We ran r2SCAN+D3(BJ) on a neutral rubidium interstitial in tetragonal RbO8 (P4/mmm, no. 123) (36-atom cell) and found that its density of electronic states g(E) within roughly 0.4 eV on either side of the Fermi level is 0.444 states/eV per atom.

When tetragonal Ba2Cu3BiO6 (P4/mmm, no. 123) is calculated with DFT-PBEsol, the density of electronic states g(E) within roughly 0.4 eV on either side of the Fermi level is 0.439 states/eV per atom.